First-principles data

Calculations on an O atom (bonded to 1 In, 1 Ga and 1 Zn; 2.93 Å from the defect) at an O vacancy holding two H (charge 0; as two H on metals; the missing O was bonded to 2 Ga and 1 Zn; nearest metals Ga at 1.7 Å, Ga at 1.9 Å, Zn at 2.0 Å, Zn at 3.8 Å and In at 3.9 Å) in amorphous InGaZnO4 with r2SCAN meta-GGA (remark: such values missed their lab check; a learned potential made the glass) yield a quadrupole coupling C_Q of ¹⁷O of 5.21 MHz and a field-gradient asymmetry η of 0.13.